Simulation summary

Formula; Symmetry; Functional; Remark; Energy relative to the composition-weighted average of Na2Pd3O4 and Li2Pd3O4 in their Immm forms [meV per atom]
NaLiPd3O4; Imm2; MACE-MPA-0 (machine-learned potential); doubtful: the cell and its end members may not have kept one structure; 7.006